DFT results

## BaLa2CuO5 (I4/mcm)
r2SCAN results
shortest Cu–O distance: 1.95 Å
shortest La–O distance: 2.36 Å
shortest Ba–O distance: 2.91 Å

## Bi1 O4 Pt2 (#88)
r2SCAN results
shortest Pt–O distance: 2.01 Å
shortest Bi–O distance: 2.40 Å